Simulation summary

Task: estimate the mBJ result for SnSi4C5 (Imm2) (+1% biaxial strain in the (001) plane) (remark: doubtful).
Answer: hole effective mass (harmonic mean over directions) 0.661 m_e

Q: What does DFT (PBE) give for a 2D form of Sn3Se4S2 (+1% in-plane uniaxial strain perpendicular to the shortest lattice vector)?
A: The hole effective mass (harmonic mean over directions) is 0.448 m_e, the strain-induced change in total energy is 0.727 meV per atom and the 2D uniaxial stress σ (positive in tension) is 0.565 N/m.